Simulation summary

melt-quenched amorphous SiMgZrOx (Si:Mg:Zr = 79:16:5); DFT-r2SCAN (remark: a learned potential made the glass); static relative permittivity εr: 5.04
melt-quenched amorphous Ga₀.₆Ge₀.₂Sn₀.₂Ox; DFT-r2SCAN (remark: a learned potential made the glass); static relative permittivity εr: 11.2
melt-quenched amorphous Ge–As–Se (6 at.% Ge, 11 at.% As and 83 at.% Se); DFT-r2SCAN (remark: a learned potential made the glass); static relative permittivity εr: 8.42
amorphous Al59Sr22Si19 oxide; DFT-r2SCAN (remark: a learned potential made the glass); static relative permittivity εr: 8.57